First-principles data

We ran B3LYP-D4/C-PCM with no outer waters on aqueous [Cr(C2O4)(OH)(H2O)3] (octahedral, quartet, ligand bound by 2 carboxyl O; ligand, in any protonation state: oxalate) and found that its chromium–carboxyl oxygen bond length is 1.961 angstrom, its bond length R(Cr–OH) is 1.872 angstrom, its r_min(Cr–O_water) is 2.064 angstrom and its longest Cr–water bond distance is 2.100 angstrom.